According to DFT-r2SCAN, NpTh3O8 (R-3m) has a density of 10.25 g/cm3, an energy relative to competing phases of 8 meV/atom and a cohesive energy per atom of 7.80 eV atom⁻¹.
According to DFT-r2SCAN, AlPt2Li (Fm-3m) has a magnetic moment per atom of 0.00 μB per atom.
At the DFT-r2SCAN level, Cr3OsO8 (Cmmm) shows a magnetic moment per atom of 0.00 μB per atom.
According to r²SCAN+rVV10, BeHCl (Cmc21) has an exfoliation energy of 12.2 meV/Å^2, a depth of the highest occupied state below the vacuum level in an isolated layer of 8.05 eV, a net magnetic moment per unit area of a freestanding monolayer of 0 μB per nm², a calculated monolayer Eg,dir − Eg of 0.14 eV and a calculated band gap shift of the free-standing single layer relative to the bulk of 0.24 eV.
At the PBEsol+U+V level, BaCoIO6 (P312) (element: Co) shows an average Hubbard interaction ⟨U⟩ by the linear-response (LR) method of 8.70 eV, an average intersite interaction V with the ligands from linear-response theory of 1.25 eV and a d-orbital contribution to the valence band maximum from PBEsol+U+V of 9 %.
According to DFT-r2SCAN, BeNiMn (P63/mmc) has a cell volume per atom of 10.5 Å³/atom.
At the DFT-PBE level, Y2C3N6 (C2/m) shows a cell volume per atom of 16.7 Å³/atom.
At the DFT-r2SCAN level, RhMnP (Pnma) shows a cell volume per atom of 13.4 Å³/atom.